Relaxed structures from a DFT study of the reaction O-H* + Ta(NtBu)(NEt2)3 → O-Ta(NtBu)(NEt2)2* + HNEt2 (first ligand exchange) on hydroxylated α-Al2O3(0001), with 15.3 bridging OH per nm²

They can include metastable forms and reference structures, such as a clean host or a free molecule. Learned potentials proposed many of the starting structures, and made any amorphous part.

A slab (Al49C12H49N3O84Ta), relaxed in r2SCAN+rVV10 with the first 35 atoms held:
198
Lattice="12.5758 0 0 -6.2879 10.891 0 0 0 27.5" pbc="T T F"
Al 0.001 0 6
Al 8.085 1.556 6
Al 3.594 3.112 6
Al -0.897 4.668 6
Al 7.187 6.224 6
Al 2.696 7.78 6
Al -1.796 9.335 6
O 11.002 0.59 6.137
O 1.299 1.069 6.137
O 3.871 1.453 6.137
O 6.511 2.146 6.137
O 9.383 2.625 6.137
O -0.621 3.009 6.137
O 2.019 3.702 6.137
O 4.892 4.181 6.137
O 7.464 4.565 6.137
O -2.472 5.258 6.137
O 0.401 5.737 6.137
O 2.972 6.121 6.137
O 5.612 6.814 6.137
O -4.091 7.293 6.137
O -1.519 7.677 6.137
O 1.121 8.369 6.137
O 3.994 8.848 6.137
O 6.565 9.233 6.137
O -3.37 9.925 6.137
O -0.498 10.404 6.137
O 2.074 10.789 6.137
Al 5.391 1.038 7.002
Al 0.899 2.594 7.002
Al 8.984 4.149 7.002
Al 4.492 5.705 7.002
Al 0.001 7.261 7.002
Al -4.491 8.817 7.002
Al 3.594 10.373 7.002
Al 2.695 0.517 7.281
Al 10.779 2.073 7.282
Al 6.291 3.63 7.28
Al 1.796 5.191 7.28
Al -2.694 6.744 7.28
Al 5.39 8.298 7.28
Al 0.9 9.854 7.282
O 4.272 0.07 8.284
O 6.786 0.56 8.279
O 9.597 0.932 8.279
O -0.216 1.623 8.283
O 2.296 2.119 8.285
O 5.105 2.49 8.283
O 7.871 3.173 8.282
O 10.388 3.665 8.283
O 0.614 4.043 8.285
O 3.378 4.73 8.276
O 5.892 5.222 8.275
O 8.704 5.596 8.276
O -1.116 6.29 8.28
O 1.397 6.784 8.277
O 4.21 7.156 8.273
O 6.974 7.843 8.276
O -3.093 8.341 8.274
O -0.286 8.716 8.278
O 2.478 9.401 8.28
O 4.992 9.893 8.274
O -4.776 10.27 8.278
Al 3.596 3.116 9.141
Al 7.194 6.219 9.145
Al 6.285 10.887 9.147
Al 8.087 1.55 9.155
Al -0.901 4.671 9.153
Al 2.698 7.782 9.163
Al -1.799 9.335 9.154
Al 5.386 1.038 9.615
Al 0.898 2.593 9.607
Al 8.986 4.143 9.616
Al 4.501 5.712 9.599
Al -0.006 7.274 9.611
Al -4.494 8.811 9.61
Al 3.585 10.363 9.616
O 2.976 6.34 10.428
O 5.809 6.695 10.448
O 8.356 0.121 10.465
O 11.182 0.471 10.465
O 1.104 0.964 10.471
O 3.852 1.686 10.472
O 6.692 2.035 10.471
O 9.203 2.516 10.475
O -0.597 3.223 10.5
O 2.195 3.617 10.484
O 4.701 4.08 10.471
O 7.464 4.78 10.459
O -2.277 5.129 10.469
O 0.211 5.628 10.458
O 8.311 7.178 10.456
O -1.527 7.905 10.455
O 1.303 8.254 10.467
O 3.8 8.736 10.465
O 6.557 9.445 10.455
O -3.192 9.816 10.465
O -0.691 10.303 10.47
Al 1.801 5.262 11.33
Al 2.68 0.511 11.382
Al 10.785 2.061 11.4
Al 6.298 3.626 11.393
Al -2.678 6.735 11.387
Al 5.378 8.272 11.394
Al 0.899 9.85 11.394
Al 8.063 1.572 11.732
Al 3.587 3.137 11.7
Al -0.888 4.676 11.733
Al 7.177 6.237 11.706
Al -1.822 9.366 11.73
Al 6.243 10.853 11.711
Al 2.649 7.775 11.769
O 4.227 7.307 12.509
O 4.036 0.013 12.62
O 6.929 0.447 12.607
O 9.606 1.102 12.572
O -0.444 1.466 12.65
O 2.355 2.089 12.585
O 5.098 2.651 12.571
O 7.657 3.097 12.63
O -1.999 3.545 12.625
O 6.027 5.117 12.585
H 3.994 5.261 12.623
O 8.71 5.756 12.56
O -1.3 6.203 12.588
O 1.622 6.598 12.639
O 6.784 7.761 12.598
O -2.946 8.226 12.601
H 7.541 8.369 12.621
O -0.279 8.882 12.552
O 2.259 9.319 12.632
O 5.122 9.746 12.598
O -4.772 10.45 12.555
H 4.791 0.624 12.661
H 0.414 1.905 12.675
H 1.085 3.427 12.699
H 8.396 3.727 12.659
O 0.693 4.318 12.701
O 3.218 4.663 12.661
H -0.549 6.815 12.673
H 3.027 9.914 12.655
H 5.453 9.443 13.446
H 7.281 0.154 13.45
H 9.773 1.318 13.489
H 2.638 1.922 13.49
H 5.267 2.886 13.483
H -1.658 3.292 13.486
H 6.346 4.881 13.459
H 8.841 5.999 13.477
H 4.257 7.226 13.468
H -2.605 7.982 13.465
H -0.075 9.004 13.479
H -4.595 10.622 13.48
Ta 1.902 5.562 14.381
H 0.32 2.789 14.525
H 5.895 7.042 14.573
H -2.328 6.41 14.655
H 3.958 8.92 14.781
H 2.261 1.021 15.028
N 3.246 6.425 15.212
H -0.657 8.249 15.246
H 1.104 8.275 15.152
H 0.563 0.606 15.34
N 0.305 6.376 15.313
C 0.915 2.729 15.434
N 1.958 3.752 15.389
H -0.785 4.616 15.353
C 1.377 1.278 15.623
C 5.651 6.74 15.593
H 5.766 5.654 15.675
C -2.176 6.185 15.71
C 0.262 7.784 15.652
C 4.02 8.646 15.836
C -0.782 5.582 15.864
H -2.932 5.466 16.034
C 4.221 7.13 16.006
H 0.21 2.931 16.256
H 3.733 4.26 16.334
H -2.312 7.096 16.295
H 6.379 7.207 16.262
H 3.08 8.952 16.302
H 4.834 9.204 16.309
H 3.35 2.554 16.445
C 2.913 3.563 16.486
H 1.642 1.064 16.66
H -0.607 5.355 16.93
C 0.315 8.088 17.147
H 0.321 9.166 17.321
C 4.067 6.792 17.497
H 1.215 7.661 17.588
H 4.332 5.753 17.694
H -0.545 7.67 17.674
H 3.041 6.95 17.825
C 2.307 3.783 17.87
H 1.856 4.776 17.925
H 1.535 3.046 18.1
H 4.724 7.428 18.095
H 3.074 3.707 18.644

A slab (Al49C12H49N3O84Ta), relaxed in r2SCAN+rVV10 with the first 35 atoms held:
198
Lattice="12.5758 0 0 -6.2879 10.891 0 0 0 27.5" pbc="T T F"
Al 0.001 0 6
Al 8.085 1.556 6
Al 3.594 3.112 6
Al -0.897 4.668 6
Al 7.187 6.224 6
Al 2.696 7.78 6
Al -1.796 9.335 6
O 11.002 0.59 6.137
O 1.299 1.069 6.137
O 3.871 1.453 6.137
O 6.511 2.146 6.137
O 9.383 2.625 6.137
O -0.621 3.009 6.137
O 2.019 3.702 6.137
O 4.892 4.181 6.137
O 7.464 4.565 6.137
O -2.472 5.258 6.137
O 0.401 5.737 6.137
O 2.972 6.121 6.137
O 5.612 6.814 6.137
O -4.091 7.293 6.137
O -1.519 7.677 6.137
O 1.121 8.369 6.137
O 3.994 8.848 6.137
O 6.565 9.233 6.137
O -3.37 9.925 6.137
O -0.498 10.404 6.137
O 2.074 10.789 6.137
Al 5.391 1.038 7.002
Al 0.899 2.594 7.002
Al 8.984 4.149 7.002
Al 4.492 5.705 7.002
Al 0.001 7.261 7.002
Al -4.491 8.817 7.002
Al 3.594 10.373 7.002
Al 2.695 0.517 7.281
Al 10.779 2.074 7.282
Al 6.291 3.63 7.28
Al 1.796 5.191 7.28
Al -2.694 6.743 7.28
Al 5.39 8.298 7.28
Al 0.9 9.854 7.282
O 4.272 0.07 8.284
O 6.786 0.56 8.28
O 9.597 0.932 8.279
O -0.216 1.624 8.283
O 2.296 2.119 8.285
O 5.105 2.49 8.282
O 7.871 3.174 8.282
O 10.387 3.665 8.284
O 0.613 4.044 8.285
O 3.378 4.73 8.275
O 5.892 5.222 8.275
O 8.704 5.595 8.277
O -1.115 6.29 8.28
O 1.397 6.784 8.277
O 4.21 7.155 8.273
O 6.974 7.843 8.276
O -3.093 8.341 8.274
O -0.286 8.716 8.277
O 2.477 9.401 8.28
O 4.992 9.893 8.274
O -4.776 10.27 8.277
Al 3.596 3.116 9.14
Al 7.193 6.219 9.146
Al 6.285 10.887 9.147
Al 8.087 1.55 9.156
Al -0.901 4.671 9.154
Al 2.698 7.782 9.163
Al -1.798 9.335 9.154
Al 5.386 1.038 9.615
Al 0.898 2.594 9.607
Al 8.986 4.143 9.617
Al 4.501 5.712 9.599
Al -0.006 7.274 9.611
Al -4.494 8.81 9.61
Al 3.585 10.364 9.616
O 2.976 6.339 10.428
O 5.81 6.694 10.448
O 8.356 0.122 10.465
O 11.182 0.471 10.465
O 1.104 0.965 10.47
O 3.851 1.685 10.469
O 6.691 2.035 10.472
O 9.204 2.516 10.476
O -0.597 3.224 10.501
O 2.195 3.618 10.484
O 4.701 4.08 10.472
O 7.464 4.779 10.462
O -2.277 5.129 10.47
O 0.211 5.628 10.459
O 8.312 7.178 10.455
O -1.527 7.905 10.455
O 1.303 8.253 10.467
O 3.8 8.736 10.464
O 6.556 9.446 10.454
O -3.192 9.815 10.464
O -0.692 10.304 10.47
Al 1.801 5.262 11.33
Al 2.68 0.511 11.379
Al 10.785 2.061 11.401
Al 6.296 3.625 11.398
Al -2.678 6.735 11.387
Al 5.378 8.272 11.394
Al 0.899 9.85 11.395
Al 8.063 1.572 11.732
Al 3.587 3.135 11.696
Al -0.887 4.676 11.735
Al 7.177 6.237 11.707
Al -1.822 9.367 11.73
Al 6.243 10.852 11.711
Al 2.652 7.776 11.767
O 4.229 7.309 12.508
O 4.036 0.014 12.62
O 6.928 0.448 12.605
O 9.607 1.102 12.573
O -0.443 1.466 12.65
O 2.356 2.089 12.582
O 5.096 2.652 12.571
O 7.657 3.097 12.632
O -1.997 3.546 12.625
O 6.027 5.118 12.59
H 4 5.252 12.626
O 8.711 5.757 12.561
O -1.3 6.203 12.59
O 1.627 6.598 12.642
O 6.787 7.764 12.592
O -2.945 8.226 12.602
H 7.545 8.372 12.614
O -0.28 8.882 12.551
O 2.259 9.32 12.63
O 5.121 9.747 12.597
O -4.772 10.449 12.552
H 4.791 0.625 12.659
H 0.416 1.903 12.674
H 1.083 3.428 12.701
H 8.397 3.727 12.66
O 0.695 4.32 12.702
O 3.22 4.66 12.664
H -0.549 6.816 12.674
H 3.027 9.916 12.652
H 5.442 9.444 13.449
H 7.274 0.159 13.453
H 9.773 1.316 13.49
H 2.65 1.915 13.482
H 5.241 2.877 13.491
H -1.659 3.295 13.487
H 6.347 4.877 13.462
H 8.841 6.002 13.478
H 4.253 7.207 13.466
H -2.603 7.979 13.465
H -0.077 9.006 13.478
H -4.595 10.614 13.477
Ta 1.914 5.567 14.381
H 0.311 2.777 14.537
H 5.897 7.164 14.553
H -2.315 6.396 14.669
H 3.868 8.945 14.78
H 2.256 1.018 14.954
H 1.106 8.29 15.107
N 3.275 6.421 15.202
H -0.653 8.255 15.226
N 0.323 6.39 15.313
H 0.591 0.587 15.384
C 0.918 2.717 15.44
N 1.92 3.774 15.418
H 4.644 3.869 15.431
H -0.758 4.625 15.392
C 1.414 1.272 15.604
C 5.672 6.86 15.576
C 0.274 7.804 15.627
H 4.185 2.171 15.691
H 5.861 5.787 15.671
C -2.154 6.193 15.728
C 3.948 8.672 15.834
C -0.757 5.599 15.886
C 4.225 7.167 15.996
H -2.905 5.477 16.071
C 4.225 3.161 16.153
H 6.372 7.381 16.237
H 0.218 2.885 16.277
H -2.292 7.114 16.296
H 3 8.933 16.309
H 4.739 9.265 16.304
H 1.751 1.068 16.621
C 2.837 3.647 16.561
H 4.9 3.109 17.012
H -0.573 5.394 16.954
H 2.933 4.609 17.058
C 0.346 8.133 17.115
H 2.414 2.96 17.304
H 0.351 9.215 17.271
C 4.105 6.812 17.487
H 1.253 7.717 17.552
H 4.483 5.807 17.68
H -0.506 7.723 17.66
H 3.068 6.862 17.819
H 4.695 7.511 18.085

A slab (Al49C12H49N3O84Ta), relaxed in r2SCAN+rVV10 with the first 35 atoms held:
198
Lattice="12.5758 0 0 -6.2879 10.891 0 0 0 27.5" pbc="T T F"
Al 0.001 0 6
Al 8.085 1.556 6
Al 3.594 3.112 6
Al -0.897 4.668 6
Al 7.187 6.224 6
Al 2.696 7.78 6
Al -1.796 9.335 6
O 11.002 0.59 6.137
O 1.299 1.069 6.137
O 3.871 1.453 6.137
O 6.511 2.146 6.137
O 9.383 2.625 6.137
O -0.621 3.009 6.137
O 2.019 3.702 6.137
O 4.892 4.181 6.137
O 7.464 4.565 6.137
O -2.472 5.258 6.137
O 0.401 5.737 6.137
O 2.972 6.121 6.137
O 5.612 6.814 6.137
O -4.091 7.293 6.137
O -1.519 7.677 6.137
O 1.121 8.369 6.137
O 3.994 8.848 6.137
O 6.565 9.233 6.137
O -3.37 9.925 6.137
O -0.498 10.404 6.137
O 2.074 10.789 6.137
Al 5.391 1.038 7.002
Al 0.899 2.594 7.002
Al 8.984 4.149 7.002
Al 4.492 5.705 7.002
Al 0.001 7.261 7.002
Al -4.491 8.817 7.002
Al 3.594 10.373 7.002
Al 2.695 0.517 7.281
Al 10.779 2.073 7.282
Al 6.291 3.63 7.28
Al 1.796 5.19 7.28
Al -2.694 6.744 7.28
Al 5.39 8.298 7.28
Al 0.9 9.854 7.282
O 4.273 0.07 8.283
O 6.786 0.56 8.279
O 9.598 0.932 8.279
O -0.216 1.623 8.284
O 2.295 2.118 8.285
O 5.106 2.489 8.282
O 7.871 3.173 8.282
O 10.387 3.665 8.283
O 0.614 4.043 8.285
O 3.377 4.729 8.276
O 5.892 5.222 8.275
O 8.703 5.596 8.277
O -1.116 6.29 8.28
O 1.397 6.784 8.276
O 4.21 7.156 8.273
O 6.973 7.843 8.276
O -3.093 8.341 8.274
O -0.286 8.715 8.277
O 2.478 9.402 8.279
O 4.992 9.894 8.275
O -4.777 10.27 8.278
Al 3.597 3.115 9.141
Al 7.193 6.219 9.145
Al 6.285 10.887 9.15
Al 8.088 1.55 9.156
Al -0.901 4.671 9.153
Al 2.699 7.783 9.161
Al -1.798 9.334 9.153
Al 5.387 1.038 9.614
Al 0.896 2.592 9.609
Al 8.985 4.143 9.616
Al 4.501 5.712 9.599
Al -0.006 7.273 9.61
Al -4.495 8.811 9.61
Al 3.586 10.364 9.617
O 2.975 6.339 10.426
O 5.809 6.696 10.449
O 8.356 0.122 10.464
O 11.183 0.472 10.468
O 1.103 0.963 10.472
O 3.854 1.685 10.467
O 6.692 2.035 10.47
O 9.203 2.517 10.476
O -0.599 3.223 10.5
O 2.193 3.613 10.488
O 4.7 4.08 10.47
O 7.464 4.78 10.459
O -2.278 5.13 10.469
O 0.211 5.627 10.457
O 8.311 7.179 10.455
O -1.527 7.905 10.454
O 1.303 8.255 10.466
O 3.8 8.737 10.464
O 6.557 9.446 10.458
O -3.192 9.815 10.463
O -0.691 10.303 10.47
Al 1.801 5.26 11.329
Al 2.681 0.512 11.375
Al 10.784 2.062 11.403
Al 6.297 3.626 11.394
Al -2.679 6.735 11.386
Al 5.378 8.273 11.397
Al 0.901 9.85 11.394
Al 8.062 1.572 11.732
Al 3.586 3.135 11.7
Al -0.889 4.676 11.732
Al 7.176 6.237 11.707
Al -1.82 9.365 11.729
Al 6.243 10.856 11.718
Al 2.652 7.778 11.764
O 4.227 7.31 12.511
O 4.038 0.012 12.619
O 6.928 0.447 12.606
O 9.605 1.102 12.572
O 2.367 2.074 12.587
O 5.099 2.653 12.567
O 7.657 3.097 12.631
O -2 3.548 12.626
O 6.027 5.117 12.586
H 3.991 5.264 12.616
O 8.71 5.758 12.56
O -1.298 6.206 12.583
O 1.622 6.602 12.634
O 6.785 7.762 12.598
O -2.947 8.227 12.6
H 7.544 8.368 12.616
O -0.279 8.88 12.552
O 2.259 9.319 12.631
O 5.121 9.747 12.6
O -4.77 10.451 12.557
H 4.796 0.62 12.658
O -0.45 1.465 12.661
H 0.403 1.905 12.728
H 1.075 3.433 12.726
H 8.397 3.726 12.66
O 0.687 4.323 12.703
O 3.217 4.666 12.656
H -0.549 6.823 12.66
H 3.028 9.912 12.658
H 7.281 0.156 13.45
H 9.777 1.308 13.49
H 2.686 1.835 13.463
H 5.25 2.886 13.483
H -1.656 3.287 13.483
H 6.347 4.879 13.459
H 8.835 6.004 13.478
H 4.233 7.229 13.472
H -2.609 7.983 13.465
H -0.071 9.007 13.478
H 5.445 9.445 13.451
H -4.574 10.594 13.482
Ta 1.901 5.586 14.375
H -2.287 6.402 14.597
H 5.921 7.09 14.602
H 0.265 2.955 14.71
H 3.708 2.41 15.041
H 4.033 8.957 14.971
H 1.471 1.741 15.064
N 3.27 6.44 15.169
H 1.169 8.27 15.189
N 2.094 3.746 15.311
N 0.322 6.388 15.341
H -0.592 8.284 15.26
C 1.075 2.717 15.406
H -0.778 4.635 15.446
H 4.127 4.068 15.468
H 5.813 5.633 15.61
C 5.678 6.719 15.599
C 3.417 3.268 15.686
C -2.172 6.234 15.667
C 0.311 7.801 15.679
C -0.788 5.632 15.897
H -2.944 5.541 16.008
C 4.242 7.063 16.029
C 4.049 8.589 16
H -2.314 7.176 16.202
H 6.395 7.151 16.304
H 3.092 8.855 16.454
H 4.844 9.098 16.552
H -0.442 1.857 16.682
C 0.44 2.496 16.785
H -0.649 5.474 16.978
C 3.611 2.815 17.135
H 0.13 3.445 17.221
C 0.35 8.105 17.174
H 3.165 1.839 17.323
H 0.406 9.182 17.344
H 4.679 2.734 17.356
H 1.118 2.014 17.485
H 4.29 5.493 17.522
C 4.051 6.555 17.465
H 1.221 7.638 17.634
H -0.539 7.734 17.687
H 3.169 3.534 17.826
H 3.017 6.684 17.783
H 4.705 7.094 18.156

A slab (Al49C12H49N3O84Ta), relaxed in r2SCAN+rVV10 with the first 35 atoms held:
198
Lattice="12.5758 0 0 -6.2879 10.891 0 0 0 27.5" pbc="T T F"
Al 0.001 0 6
Al 8.085 1.556 6
Al 3.594 3.112 6
Al -0.897 4.668 6
Al 7.187 6.224 6
Al 2.696 7.78 6
Al -1.796 9.335 6
O 11.002 0.59 6.137
O 1.299 1.069 6.137
O 3.871 1.453 6.137
O 6.511 2.146 6.137
O 9.383 2.625 6.137
O -0.621 3.009 6.137
O 2.019 3.702 6.137
O 4.892 4.181 6.137
O 7.464 4.565 6.137
O -2.472 5.258 6.137
O 0.401 5.737 6.137
O 2.972 6.121 6.137
O 5.612 6.814 6.137
O -4.091 7.293 6.137
O -1.519 7.677 6.137
O 1.121 8.369 6.137
O 3.994 8.848 6.137
O 6.565 9.233 6.137
O -3.37 9.925 6.137
O -0.498 10.404 6.137
O 2.074 10.788 6.137
Al 5.39 1.038 7.002
Al 0.899 2.594 7.002
Al 8.984 4.149 7.002
Al 4.492 5.705 7.002
Al 0.001 7.261 7.002
Al -4.49 8.817 7.002
Al 3.594 10.373 7.002
Al 2.694 0.519 7.28
Al 10.78 2.076 7.28
Al 6.291 3.632 7.281
Al 1.795 5.188 7.282
Al -2.693 6.741 7.281
Al 5.389 8.298 7.281
Al 0.899 9.854 7.28
O 4.272 0.069 8.287
O 6.786 0.559 8.276
O 9.598 0.932 8.275
O -0.213 1.62 8.277
O 2.299 2.119 8.282
O 5.102 2.489 8.286
O 7.869 3.178 8.277
O 10.384 3.67 8.275
O 0.619 4.044 8.282
O 3.375 4.735 8.281
O 5.889 5.226 8.28
O 8.701 5.601 8.276
O -1.114 6.29 8.28
O 1.4 6.782 8.278
O 4.207 7.155 8.282
O 6.971 7.844 8.283
O -3.093 8.34 8.277
O -0.284 8.715 8.275
O 2.482 9.4 8.279
O 4.993 9.89 8.274
O -4.775 10.269 8.279
Al 8.087 1.555 9.146
Al 3.59 3.12 9.144
Al 6.285 10.889 9.142
Al -0.901 4.667 9.163
Al 7.191 6.218 9.153
Al 2.693 7.778 9.158
Al -1.792 9.33 9.15
Al 5.387 1.04 9.611
Al 0.898 2.604 9.612
Al 8.991 4.152 9.611
Al 4.489 5.716 9.614
Al -0.001 7.261 9.613
Al -4.495 8.807 9.609
Al 3.589 10.365 9.611
O 8.358 0.121 10.459
O 11.185 0.47 10.451
O 1.123 0.974 10.465
O 3.848 1.68 10.479
O 6.698 2.036 10.455
O 9.198 2.52 10.459
O -0.617 3.226 10.456
O 2.213 3.594 10.497
O 4.704 4.084 10.471
O 7.468 4.79 10.456
O -2.279 5.135 10.468
O 0.21 5.623 10.454
O 2.973 6.332 10.475
O 5.801 6.701 10.473
O 8.306 7.183 10.466
O -1.518 7.906 10.462
O 1.307 8.268 10.45
O 3.811 8.736 10.47
O 6.57 9.457 10.467
O -3.192 9.808 10.467
O -0.692 10.305 10.468
Al 2.686 0.498 11.354
Al 10.775 2.076 11.374
Al 6.309 3.635 11.376
Al 1.762 5.206 11.401
Al -2.675 6.725 11.386
Al 5.392 8.29 11.399
Al 0.9 9.852 11.382
Al 12.55 0.01 11.705
Al 8.064 1.573 11.716
Al 3.605 3.141 11.702
Al 7.178 6.246 11.726
Al 2.669 7.79 11.736
Al -1.824 9.357 11.727
Al -0.862 4.666 11.758
O 5.138 2.647 12.513
O 1.523 6.681 12.542
O 4.053 0.025 12.606
O 6.933 0.451 12.606
H 4.829 0.613 12.6
O 9.598 1.098 12.564
O -0.446 1.527 12.571
H 0.267 2.175 12.636
O 7.677 3.1 12.615
O -2.004 3.548 12.618
H 8.435 3.71 12.642
O 0.678 4.233 12.638
O 6.056 5.107 12.609
O 8.719 5.761 12.565
O -1.308 6.211 12.606
H -0.548 6.817 12.631
O 4.216 7.31 12.582
O 6.773 7.765 12.63
O -2.944 8.225 12.609
O -0.284 8.9 12.573
O 2.272 9.329 12.614
O 5.146 9.773 12.607
H 3.021 9.949 12.643
O -4.763 10.502 12.578
O 3.173 4.633 12.706
H 7.534 8.369 12.664
O 2.478 2.12 12.795
H 3.873 5.313 12.764
H 7.328 0.168 13.435
H 5.332 2.8 13.436
H -1.562 3.283 13.433
H 6.472 4.804 13.421
H -2.561 7.944 13.444
H 9.752 1.387 13.464
H 3.043 1.686 13.453
H 8.903 5.986 13.476
H 1.558 6.394 13.491
H 4.354 7.584 13.489
H -0.109 9.139 13.483
H 5.521 9.508 13.451
H -4.643 10.814 13.476
Ta 1.646 3.777 14.352
H 4.754 4.319 14.518
H 11.588 0.691 14.576
H 2.407 8.277 14.718
H 5.701 1.867 14.981
H 10.19 2.823 14.99
H -0.578 5.64 15.019
N 1.492 5.69 15.094
H 3.535 6.037 15.167
H 0.074 7.242 15.242
N 0.391 2.898 15.289
H 6.749 3.246 15.322
N 3.299 3.157 15.439
C 4.638 3.746 15.439
C 11.87 0.734 15.626
C 5.809 2.764 15.6
C 0.198 6.192 15.553
H 0.257 0.227 15.743
C 2.642 6.347 15.717
C 2.591 7.873 15.717
C 10.615 2.877 15.994
C -0.585 2.194 16.089
H 3.545 8.267 16.077
H 11.131 0.201 16.231
H 4.732 4.485 16.249
H -1.88 3.931 16.266
H 2.21 1.701 16.435
H 1.815 8.259 16.382
H 3.937 1.452 16.519
C 3.155 2.221 16.56
H 5.907 2.426 16.632
H 9.905 2.398 16.673
H 2.791 5.991 16.749
C -0.022 6.084 17.056
H -1.037 6.388 17.321
H 0.124 5.052 17.376
C -0.193 2.181 17.577
H 0.671 6.712 17.618
H 0.73 1.627 17.741
C 3.193 2.896 17.928
H -0.057 3.191 17.962
H 2.421 3.667 17.986
H 4.159 3.367 18.124
H -0.981 1.698 18.16
H 3.014 2.169 18.724

A slab (Al49C12H49N3O84Ta), relaxed in r2SCAN+rVV10 with the first 35 atoms held:
198
Lattice="12.5758 0 0 -6.2879 10.891 0 0 0 27.5" pbc="T T F"
Al 0.001 0 6
Al 8.085 1.556 6
Al 3.594 3.112 6
Al -0.897 4.668 6
Al 7.187 6.224 6
Al 2.696 7.78 6
Al -1.796 9.335 6
O 11.002 0.59 6.137
O 1.299 1.069 6.137
O 3.871 1.453 6.137
O 6.511 2.146 6.137
O 9.383 2.625 6.137
O -0.621 3.009 6.137
O 2.019 3.702 6.137
O 4.892 4.181 6.137
O 7.464 4.565 6.137
O -2.472 5.258 6.137
O 0.401 5.737 6.137
O 2.972 6.121 6.137
O 5.612 6.814 6.137
O -4.091 7.293 6.137
O -1.519 7.677 6.137
O 1.121 8.369 6.137
O 3.994 8.848 6.137
O 6.565 9.233 6.137
O -3.37 9.925 6.137
O -0.498 10.404 6.137
O 2.074 10.789 6.137
Al 5.391 1.038 7.002
Al 0.899 2.594 7.002
Al 8.984 4.149 7.002
Al 4.492 5.705 7.002
Al 0.001 7.261 7.002
Al -4.491 8.817 7.002
Al 3.594 10.373 7.002
Al 2.695 0.518 7.281
Al 10.78 2.073 7.281
Al 6.29 3.63 7.279
Al 1.797 5.191 7.281
Al -2.696 6.743 7.278
Al 5.389 8.299 7.283
Al 0.901 9.853 7.281
O 4.274 0.067 8.28
O 6.788 0.559 8.278
O 9.599 0.932 8.278
O -0.214 1.623 8.282
O 2.298 2.121 8.285
O 5.107 2.489 8.278
O 7.869 3.174 8.281
O 10.382 3.668 8.276
O 0.617 4.046 8.282
O 3.375 4.732 8.281
O 5.89 5.224 8.276
O 8.698 5.598 8.276
O -1.116 6.288 8.275
O 1.4 6.783 8.28
O 4.206 7.154 8.281
O 6.971 7.845 8.279
O -3.093 8.338 8.274
O -0.284 8.711 8.279
O 2.476 9.399 8.284
O 4.993 9.895 8.277
O -4.774 10.27 8.277
Al 3.6 3.115 9.144
Al -0.9 4.667 9.135
Al 7.187 6.221 9.149
Al -1.798 9.332 9.147
Al 0.001 -0.001 9.152
Al 8.088 1.549 9.154
Al 2.698 7.782 9.176
Al 5.39 1.033 9.608
Al 0.9 2.597 9.615
Al 8.975 4.143 9.61
Al 4.491 5.712 9.605
Al -0.003 7.265 9.607
Al -4.495 8.816 9.61
Al 3.592 10.366 9.617
O 8.358 0.118 10.461
O 11.189 0.479 10.47
O 1.115 0.968 10.469
O 3.863 1.677 10.458
O 6.69 2.03 10.469
O 9.196 2.515 10.468
O -0.617 3.23 10.467
O 2.192 3.606 10.503
O 4.7 4.076 10.465
O 7.46 4.785 10.463
O -2.291 5.141 10.457
O 0.209 5.636 10.462
O 2.97 6.336 10.466
O 5.801 6.702 10.46
O 8.301 7.184 10.46
O -1.528 7.894 10.455
O 1.302 8.233 10.483
O 3.802 8.741 10.468
O 6.567 9.46 10.46
O -3.187 9.811 10.463
O -0.684 10.293 10.459
Al 2.696 0.511 11.387
Al 10.777 2.066 11.394
Al 6.295 3.622 11.389
Al 1.784 5.229 11.388
Al -2.696 6.736 11.383
Al 5.387 8.304 11.388
Al 0.904 9.839 11.382
Al 12.56 0.022 11.725
Al 8.058 1.568 11.73
Al 3.577 3.104 11.702
Al -0.926 4.671 11.684
Al 7.165 6.247 11.716
Al -1.815 9.35 11.714
Al 2.652 7.75 11.791
H 4.094 5.222 12.495
O 4.256 7.338 12.542
O -0.275 8.855 12.544
O 6.927 0.434 12.603
H 4.838 0.587 12.636
O 9.604 1.093 12.567
O -0.42 1.543 12.637
O 2.436 2.018 12.607
O 5.11 2.662 12.567
O 7.659 3.096 12.625
O -2.041 3.555 12.598
O 3.279 4.683 12.618
O 6.024 5.118 12.592
O 8.704 5.763 12.566
O -1.31 6.199 12.611
H -0.579 6.843 12.621
O 6.782 7.77 12.618
O -2.945 8.221 12.598
H 7.542 8.376 12.634
O 2.257 9.315 12.613
O 5.156 9.785 12.609
H 3.013 9.924 12.622
O -4.759 10.443 12.57
O -2.214 10.877 12.61
H 0.343 2.142 12.673
H 8.411 3.711 12.652
O 0.616 4.293 12.652
O 1.706 6.554 12.762
H 0.406 4.937 13.347
H 7.291 0.149 13.445
H 2.809 1.746 13.449
H -1.656 3.284 13.435
H -2.584 7.964 13.449
H 5.548 9.476 13.429
H 9.778 1.306 13.484
H 5.194 2.971 13.472
H 6.356 4.844 13.451
H 8.849 6.023 13.476
H 4.321 7.493 13.49
H -0.094 9.049 13.463
H -4.585 10.682 13.48
Ta 2.449 5.629 14.492
H 3.775 9.624 14.564
H 4.249 1.444 14.679
H 0.218 3.53 14.831
H -0.912 7.511 14.856
H 5.726 7.879 15.014
H 0.727 8.143 15.073
H -1.144 4.581 15.193
H 2.065 2.696 15.274
N 3.579 4.117 15.345
H 5.3 5.266 15.35
N 3.203 7.019 15.319
H 5.624 3.541 15.403
C -0.146 4.269 15.549
N 0.744 5.434 15.539
C -0.153 7.764 15.599
C 3.426 9.456 15.58
H 2.34 9.562 15.579
C 3.873 1.615 15.689
C 3.002 2.868 15.817
C 4.946 4.329 15.787
H 3.293 0.735 15.979
C 5.357 7.936 16.043
C 3.825 8.066 16.097
H 3.851 10.225 16.232
H 4.741 1.658 16.35
H -0.542 8.544 16.261
C 0.223 6.518 16.387
H 5.824 8.797 16.529
H 5.686 7.036 16.565
H -0.936 2.705 16.801
H 2.71 2.949 16.878
C -0.294 3.583 16.905
H -0.667 6.161 16.915
H 0.961 6.768 17.151
H 0.675 3.26 17.283
C 5.127 4.393 17.302
H 6.163 4.627 17.56
C 3.373 7.97 17.562
H -0.748 4.235 17.652
H 4.48 5.162 17.724
H 2.323 8.251 17.657
H 4.873 3.445 17.78
H 3.496 6.957 17.944
H 3.96 8.652 18.183
